Formula, Space group, Functional, Result
AgInI2, P-42_1m, r2SCAN+rVV10, volume 38.4 Å³/atom
TaCo3Ru4, P-6m2, DFT (r2SCAN), net magnetic moment μ 0.00 μB per atom
SeI2O6, C2/c, diffusion Monte Carlo on cohesion (with LDA's fixed nodes), DMC cohesive energy 2.61 eV atom⁻¹
ScSnSbS5, P2_1/m, r2SCAN+rVV10, E_f -0.96 eV atom⁻¹